First-principles data

Q: What does HSE06@PBE give for beta-Si3N4 (0001) in P6_3/m, no. 176 (5.8 Å thick layer)?
A: The ionization potential is 7.08 eV.

Q: What does PBEsol+D3(BJ) give for Al1 Ga2 Sb3 (100) in Imm2, no. 44 (8.7 Å thick layer)?
A: The ionization potential is 4.56 eV.

Q: What does PBEsol give for ordered Hf0.5Zr0.5C (10-10) in R-3m, no. 166 (3.8 Å thick layer)?
A: The ionization potential is 3.64 eV.

Task: estimate the PBEsol result for zinc-blende Si0.5Ge0.5 (110) (hydrogen-terminated film, 13.8 Å thick).
Answer: ionization potential 4.43 eV

Task: estimate the HSE06@PBE result for a free-standing 2D crystal of Ga3 S2 Sb3 Se6 Te1 (remark: doubtful).
Answer: ionization potential 5.13 eV

Task: estimate the PBEsol result for Ga2 N1 P1 (11-20) in P3m1, no. 156 (3.5 Å thick layer).
Answer: ionization potential 5.54 eV

Task: estimate the PBEsol result for a sheet of skippenite (Bi2Se2Te) in R-3m (2 layers).
Answer: ionization potential 5.35 eV

Task: estimate the PBEsol result for the (110) surface of CsKSiF6 in F-43m (6.1 Å film).
Answer: ionization potential 7.79 eV

Q: What does HSE06@PBE give for H1 Na1 (001) in Fm-3m, no. 225 (21.5 Å thick layer)?
A: The ionization potential is 4.91 eV.

Q: What does AM05 give for F3 Y1 (10-10) in P-3m1, no. 164 (17.0 Å thick layer)?
A: The ionization potential is 8.88 eV.

Q: What does HSE06 give for C1 Ga2 S1 (11-20) in R3m, no. 160 (10.5 Å thick layer)?
A: The ionization potential is 5.49 eV.

Task: estimate the r2SCAN result for O4 Sc1 Ta1 (100) in I-4m2, no. 119 (3.9 Å thick layer).
Answer: ionization potential 7.64 eV